First-principles data

Within harmonic transition-state theory on rev-vdW-DF2, the splitting of surface-bound CH3CH2I into surface-bound C2H5 and I on the molybdenum (110) surface already carrying 2.3 cyclopentadienyl ligands per square nanometer (periodic surface cell of 1.75 square nanometres) (remark: this method missed its lab check on clean surfaces' barriers; any barrier to entering the layer is left out) is found to have a log10 of the probability of reaction per impinging gas molecule at 300 °C, provided the layer does not block it of 0.0.

Within harmonic transition-state theory on r²SCAN+rVV10//rev-vdW-DF2, the H2O* → OH* + H* step on an Ru(10-15) slab with 1.2 chd per nm² already adsorbed (1.69 nm² cell, chd: 1,3-cyclohexadiene) (remark: the same calculation in rev-vdW-DF2 missed its lab check on clean surfaces' barriers; any barrier to entering the layer is left out) is found to have a log10 of the probability of reaction per impinging gas molecule at 300 °C, provided the layer does not block it of -0.6.